amorphous In-Ga-Zn-O (In:Ga:Zn = 1:3:6), Ga atom (bonded to 3 O and 1 H; to 4 O without the defect; 1.68 Å from the defect) at an O vacancy holding two H (charge 0; as two H on metals; the missing O was bonded to 2 Ga and 1 Zn; nearest metals Ga at 1.8 Å, Ga at 1.9 Å, Zn at 2.5 Å, Ga at 2.6 Å and Zn at 3.2 Å) by r2SCAN (remark: not checked against measurements; a learned potential made the glass; with the core hole its sign may differ) -> initial-state Ga 1s core-level binding energy shift relative to the Ga average in the defect-free film 0.75 eV, change in the atom's initial-state Ga 1s binding energy on introducing the defect 0.68 eV
amorphous In-Ga-Zn oxide (In:Ga:Zn = 1:4:1), Ga atom (bonded to 4 O; 3.12 Å from the defect) at an O vacancy (charge +2; the missing O was bonded to 1 In and 3 Ga; nearest metals Ga at 2.1 Å, Ga at 2.2 Å, Ga at 2.3 Å, In at 2.5 Å and Ga at 3.1 Å) by r2SCAN (remark: not checked against measurements; a learned potential made the glass; includes a lasting rearrangement of the glass; without the cell's charged background, about 0.2 eV higher per unit of positive charge; with the core hole its sign may differ) -> initial-state Ga 1s core-level binding energy shift relative to the Ga average in the defect-free film 0.37 eV, change in the atom's initial-state Ga 1s binding energy on introducing the defect 0.22 eV
amorphous oxide of In and Ga in the atomic ratio 1:2, Ga atom (neighbours O at 1.86, 1.87 and 1.89 Å; H at 1.52 Å; nearest metal Ga at 3.03 Å; 1.52 Å from the defect) at an O vacancy holding one H (charge -1; as H on metal; the missing O was bonded to 3 Ga; nearest metals Ga at 2.0 Å, Ga at 2.0 Å, Ga at 2.6 Å, In at 3.2 Å and Ga at 3.3 Å) by r2SCAN (remark: not checked against measurements; a learned potential made the glass; metals trap two of the electrons, and in HSE06 such forms are almost never as stable as charge +1; without the cell's charged background, about 0.2 eV higher per unit of positive charge; with the core hole its sign may differ) -> initial-state Ga 1s core-level binding energy shift relative to the Ga average in the defect-free film -0.47 eV, change in the atom's initial-state Ga 1s binding energy on introducing the defect -0.53 eV
amorphous In-Ga-Zn-O (In:Ga:Zn = 1:2:1), Ga atom (bonded to 4 O; 3.21 Å from the defect) at an O vacancy holding two H (charge +2; as one H on metal and a hydroxyl; the missing O was bonded to 2 In, 1 Ga and 1 Zn; nearest metals Zn at 2.0 Å, In at 2.2 Å, In at 2.3 Å, Ga at 2.5 Å and In at 3.4 Å) by r2SCAN (remark: not checked against measurements; a learned potential made the glass; without the cell's charged background, about 0.2 eV higher per unit of positive charge; with the core hole its sign may differ) -> initial-state Ga 1s core-level binding energy shift relative to the Ga average in the defect-free film -0.04 eV, change in the atom's initial-state Ga 1s binding energy on introducing the defect 0.09 eV
amorphous oxide of Ga and Zn in the atomic ratio 1:5, Ga atom (bonded to 5 O; to 4 O without the defect; 3.74 Å from the defect) at an O vacancy with one H 2.8 Å away (charge -1; as H on metal; the missing O was bonded to 1 Ga and 2 Zn; the metals nearest to the vacant site are Zn at 1.5 Å, Ga at 1.6 Å, Zn at 1.9 Å, Zn at 3.2 Å and Zn at 3.5 Å) by r2SCAN (remark: not checked against measurements; a learned potential made the glass; metals trap two of the electrons, and in HSE06 such forms are almost never as stable as charge +1; without the cell's charged background, about 0.2 eV higher per unit of positive charge; with the core hole its sign may differ) -> initial-state Ga 1s core-level binding energy shift relative to the Ga average in the defect-free film -0.11 eV, change in the atom's initial-state Ga 1s binding energy on introducing the defect -0.20 eV
amorphous oxide of In and Ga in the atomic ratio 1:5, Ga atom (bonded to 4 O and 1 H; to 4 O without the defect; 1.76 Å from the defect) at an O vacancy holding one H (charge +1; as H on metal; the missing O was bonded to 3 Ga; nearest metals Ga at 1.8 Å, Ga at 1.9 Å, Ga at 2.2 Å, Ga at 3.6 Å and Ga at 3.8 Å) by r2SCAN (remark: not checked against measurements; a learned potential made the glass; without the cell's charged background, about 0.2 eV higher per unit of positive charge; with the core hole its sign may differ) -> initial-state Ga 1s core-level binding energy shift relative to the Ga average in the defect-free film 0.33 eV, change in the atom's initial-state Ga 1s binding energy on introducing the defect 0.31 eV
a-Ga$_2$O$_3$, Ga atom (bonded to 4 O; 3.10 Å from the defect) at an O vacancy holding one H (charge +1; as H on metal; the missing O was bonded to 3 Ga; nearest metals Ga at 1.8 Å, Ga at 2.2 Å, Ga at 2.3 Å, Ga at 3.1 Å and Ga at 3.6 Å) by r2SCAN (remark: not checked against measurements; a learned potential made the glass; without the cell's charged background, about 0.2 eV higher per unit of positive charge; with the core hole its sign may differ) -> initial-state Ga 1s core-level binding energy shift relative to the Ga average in the defect-free film 0.03 eV, change in the atom's initial-state Ga 1s binding energy on introducing the defect 0.01 eV
amorphous oxide of Ga and Zn in the atomic ratio 5:1, Ga atom (bonded to 4 O; 3.58 Å from the defect) at interstitial H (charge -1; as a hydroxyl; nearest metals Ga at 2.3 Å, Ga at 2.5 Å, Ga at 2.6 Å, Zn at 2.7 Å and Ga at 2.9 Å) by r2SCAN (remark: not checked against measurements; a learned potential made the glass; metals trap two of the electrons; without the cell's charged background, about 0.2 eV higher per unit of positive charge; with the core hole its sign may differ) -> initial-state Ga 1s core-level binding energy shift relative to the Ga average in the defect-free film -0.01 eV, change in the atom's initial-state Ga 1s binding energy on introducing the defect -0.02 eV
amorphous oxide of Ga and Zn in the atomic ratio 2:1, Ga atom (bonded to 4 O; 3.29 Å from the defect) at an O vacancy with one H 2.6 Å away (charge -1; as H on metal; the missing O was bonded to 3 Ga; the metals nearest to the vacant site are Ga at 1.4 Å, Ga at 1.6 Å, Ga at 2.2 Å, Ga at 3.4 Å and Zn at 3.4 Å) by r2SCAN (remark: not checked against measurements; a learned potential made the glass; metals trap two of the electrons; without the cell's charged background, about 0.2 eV higher per unit of positive charge; with the core hole its sign may differ) -> initial-state Ga 1s core-level binding energy shift relative to the Ga average in the defect-free film -0.24 eV, change in the atom's initial-state Ga 1s binding energy on introducing the defect -0.41 eV
amorphous In-Ga-Zn-O (In:Ga:Zn = 2:3:1), Ga atom (with a share of the trapped electrons; neighbours O at 1.87, 1.88 and 1.97 Å; nearest metal In at 2.67 Å; 1.79 Å from the defect) at an O vacancy holding one H (charge -1; as H on metal; the missing O was bonded to 1 In and 2 Ga; nearest metals In at 1.8 Å, Ga at 1.8 Å, Ga at 2.4 Å, Zn at 2.8 Å and In at 2.9 Å) by r2SCAN (remark: not checked against measurements; a learned potential made the glass; metals trap two of the electrons, and in HSE06 such forms are almost never as stable as charge +1; without the cell's charged background, about 0.2 eV higher per unit of positive charge; with the core hole its sign may differ) -> initial-state Ga 1s core-level binding energy shift relative to the Ga average in the defect-free film 0.35 eV, change in the atom's initial-state Ga 1s binding energy on introducing the defect -0.03 eV
amorphous In-Ga oxide (In:Ga = 2:1), Ga atom (bonded to 5 O; 2.98 Å from the defect) at an O vacancy holding one H (charge -1; as H on metal; the missing O was bonded to 2 In and 1 Ga; nearest metals Ga at 1.9 Å, In at 2.1 Å, In at 2.3 Å, In at 3.2 Å and Ga at 3.3 Å) by r2SCAN (remark: not checked against measurements; a learned potential made the glass; metals trap two of the electrons, and in HSE06 such forms are almost never as stable as charge +1; without the cell's charged background, about 0.2 eV higher per unit of positive charge; with the core hole its sign may differ) -> initial-state Ga 1s core-level binding energy shift relative to the Ga average in the defect-free film -0.01 eV, change in the atom's initial-state Ga 1s binding energy on introducing the defect -0.27 eV